Calculated properties

According to r2SCAN+rVV10, the etch step (*Ge)Ge(OH)3 + HF(g) → *GeH + GeF(OH)3(g) (HF breaking the last Ge-Ge back bond; once the site has reacted with 2 H2O) on (2×1) Ge(100) with one hydrogen atom chemisorbed on each atom of the surface dimers (cell area 1.28 nm²) (remark: may include the relief of strain in an etched pit) has a change in zero-point energy from isolated reactants to isolated products of -0.03 eV.
At the r2SCAN+rVV10 level, the etch step (*CH2)2(*O)SiF + HF(g) + NH3(g) → (*CH2)(*O)SiF2 + *CH3 + NH3(g) (HF breaking the Si-C back bond, with NH3 as the proton's relay; CH2 in place of two of the site's O neighbours) on α-cristobalite SiO₂(101) with 4.9 ≡Si-OH per nm² (one OH per surface Si bearing it) (1.63 nm² supercell) shows a change in zero-point energy from the separated reactants to the separated products of 0.12 eV.
At the r2SCAN+rVV10 level, the reaction B-C + HBr → B-Br + H-C of one molecule with one B-C bond in amorphous SiBCN with 8% H (modelled as Si28B24N54C8H10) (at one 1.72 Å bond picked for a low transition state, with the attacked B bonded to 1 N and 2 C, and the leaving C to 4 B at angles of 87°, 109° and 119° to the bond) (remark: the glass is a bond-switching model; this glass's gap and easiest reactions may be those of defects; the molecule splits at another bond first) shows a zero-point energy correction to the reaction energy (relative to the free gas and the empty glass) of 0.15 eV.
According to r2SCAN+rVV10, the reaction Ge-O + HBr → Ge-Br + H-O of one molecule with one Ge-O bond in amorphous-phase GeO₂ (for one 1.74 Å Ge–O bond chosen for its low-energy transition state, attacked Ge coordinated by 4 O, leaving O by 2 Ge, Ge–O–Ge angle 131°) (remark: a learned potential made the glass; the attacked bond doesn't fully break) has a zero-point energy correction to the reaction energy (relative to the free gas and the empty glass) of 0.13 eV.
At the r2SCAN+rVV10 level, the reaction Mg-O + HF → Mg-F + H-O of one molecule with one Mg-O bond in amorphous-phase MgAl₂O₄ (single typical site, bond length 2.2 Å, first shell of target Mg: 5 O, of leaving O: 2 Al and 2 Mg, angles to the bond at O: 90°, 95°, 106°) (remark: a learned potential made the glass; other bonds change too; the molecule falls apart with no barrier) shows a zero-point energy correction to the reaction energy (relative to the free gas and the empty glass) of 0.11 eV.
According to r2SCAN+rVV10, the reaction Br* + H* → HBr(g) (recombinative desorption) at the two atoms of one dimer (Ge-Br and Sn-H) on hydrogen-passivated (2×1) reconstruction of the germanium (001) surface, outside the reaction site (2.56 nm² supercell) has a zero-point energy correction to the reaction energy to the separated products of -0.04 eV.
At the r2SCAN+rVV10 level, the ligand transfer F* + HCOOH → HCOO* + HF, which hands HCOO to a top Zn atom (originally bonded to 5 F) on ZnF₂(110) surface (1.65 nm² supercell) (remark: the product has a lower form) shows a change in zero-point energy from the separated reactants to the separated products of -0.08 eV.
According to r2SCAN+rVV10, the reaction Ta-O + H2S → Ta-SH + H-O of one molecule with one Ta-O bond in amorphous-phase Ta₂O₅ (attack on Ta bonded to 6 O, cleaving one 1.94 Å bond to O that bridges 2 Ta at 133°, site chosen for low product energy) (remark: a learned potential made the glass; other bonds change too; the attacked bond doesn't fully break) has a zero-point energy correction to the reaction energy (relative to the free gas and the empty glass) of 0.17 eV.